First-principles data

- WRh (Pmma): PET-OMat-S (machine-learned potential) θD from elastic constants 390.6 K
- CsRbHfF4Br2 (Cm, monoclinic), 1 + 1 superlattice: PET-MAD-S 1.6+D3(BJ) (machine-learned potential) (remark: doubtful: it relaxed to a cell whose proportions differ from the given one's by over 8%) θD from elastic constants 121.9 K
- Ag4Si2TeSSe4 (Cm, monoclinic), 1 + 1 superlattice: SevenNet-0+D3(BJ) (machine-learned potential) θD from elastic constants 147.2 K
- Gd2VAsO8 (Pmma), 2 + 2 superlattice: DFT (PBEsol) θD from elastic constants 406.8 K
- LaScAl4 (F-43m, cubic), 1 + 1 superlattice: DFT (PBEsol) θD from elastic constants 403.1 K, highest Γ-point phonon frequency of the simulation cell 381.6 cm-1
- V6PdPt (P-4m2, tetragonal), 2 + 2 superlattice: DFT (PBEsol) θD from elastic constants 448.2 K
- InGaP2 (P3m1), 3 + 3 superlattice: r2SCAN meta-GGA θD from elastic constants 357.4 K
- Fe2CuCo2NiCdGa (Pmm2), 1 + 1 superlattice: SevenNet-l3i5 (machine-learned potential) θD from elastic constants 337.7 K